Task: estimate the DD-RSH-CAM result for monoclinic Cs2CdZn2O4 (cesium cadmium zinc oxide) (C2/m, no. 12).
Answer: calculated band gap 4.04 eV

Q: What does HSE06 give for Mg3Ti2Ru (P4/mmm) (on the lattice of Mg3Sc2Ru)?
A: The calculated band gap is 0.00 eV.

Q: What does HSE06 give for orthorhombic MnPt3O6 (manganese platinum oxide) (Cmmm, no. 65) (remark: not the ground state)?
A: The calculated band gap is 1.24 eV.

Q: What does GW (G0W0@PBE) give for trigonal NaHf2N3 (sodium hafnium nitride) (P-3m1, no. 164)?
A: The calculated band gap is 2.75 eV.

Q: What does HSE06 give for rhombohedral Cd4MgS4Se (R3m, no. 160) (+2.4% (11-20) biaxial strain, out-of-plane dimension fixed)?
A: The calculated band gap is 1.66 eV.

Task: estimate the GW (G0W0@HSE06) result for MgSnO3 (R32).
Answer: calculated band gap 4.90 eV
When MgSnO3 (phase not stated) is measured, the optical gap is 3.38 eV (film, direct allowed, spray-deposited from 1:1 Mg:Sn solution, annealed at 500 C, Tauc plot).

Q: What does HSE06 give for orthorhombic Hf2CrN3 (hafnium chromium nitride) (Immm, no. 71) ((001) plane strained biaxially by +1.5%)?
A: The calculated band gap is 0.00 eV.

Task: estimate the HSE06 result for tetragonal Cu2InGaSe4 (copper indium gallium selenide) (I-42m, no. 121) (with the lattice vectors of Cu2InGaS4).
Answer: calculated band gap 1.36 eV

Task: estimate the HSE06 result for orthorhombic Ca3MgO4 (calcium magnesium oxide) (Cmmm, no. 65).
Answer: calculated band gap 5.59 eV

Task: estimate the r2SCAN+D3(BJ) result for Ga2Al2Te3S3 (Cm).
Answer: calculated band gap 1.40 eV

Task: estimate the HSE06 result for Hf2ZnCu (P4/mmm).
Answer: calculated band gap 0.00 eV

Task: estimate the HSE06 result for monoclinic Ti2TaMoNb2C6 (C2, no. 5) ((001) plane strained biaxially by -1.5%).
Answer: calculated band gap 0.00 eV